Simulation summary

Compound  Symmetry  System  Functional  Remark  Direction-averaged hole mass m_h (harmonic mean) [m_0]
ordered GaTe₀.₅S₀.₅  P6₃mc  -  DFT (LDA)  -  0.311
Zn₂HfSnO₆  R3  superlattice period 1 + 1  DFT-r2SCAN  doubtful  3.522